DFT results

Compound	Symmetry	System	Theory	Remark	Result
wurtzite gallium(III) nitride	-	complex of As on the N site and Mn on the Ga site, charge -1, spin 5/2, about C3v symmetry, nucleus: N with 4 Ga at 1.96 to 1.99 Å, 2.68 Å from the atom with the most spin	r2SCAN on HSE06 geometries	in a test radical the isotropic part was over 25% off the all-electron value	isotropic ¹⁴N hyperfine coupling a 6.35 MHz; axial ¹⁴N hyperfine coupling b (A∥ = a + 2b) 0.39 MHz
wurtzite AlN	P63mc	Ge on Al's site next to interstitial N, charge -1, spin 1/2, about Cs symmetry, nucleus: N with 1 N at 1.47 Å, 1 Ge at 1.79 Å and 3 Al at 2.02 to 2.18 Å, part of the defect, 1.79 Å from the atom with the most spin	DFT-HSE06	this charge is never the stable one	isotropic ¹⁴N hyperfine coupling a -4.49 MHz; axial ¹⁴N hyperfine coupling b (A∥ = a + 2b) 0.30 MHz; quadrupole coupling eQVzz/h of ¹⁴N 5.36 MHz; field-gradient asymmetry η 0.39; net spin on the atom (in its Voronoi cell) -0.008 electrons; net s spin on the atom (in its PAW sphere) -0.002 electrons
hexagonal boron nitride	-	complex of a N antisite on the B site and a B vacancy, at the measured lattice, charge 0, spin 1/2, about Cs symmetry, nucleus: N with 3 N at 1.23 to 1.39 Å, part of the defect, 3.92 Å from the atom with the most spin	r2SCAN on HSE06 geometries	in a test radical the isotropic part was over 25% off the all-electron value	isotropic ¹⁴N hyperfine coupling a -0.81 MHz; axial ¹⁴N hyperfine coupling b (A∥ = a + 2b) 0.23 MHz